* V3N2 in R-3c: r2SCAN with the coupling to phonons electronic specific heat coefficient γ calculated with r2SCAN 15.68 mJ/(mol K²)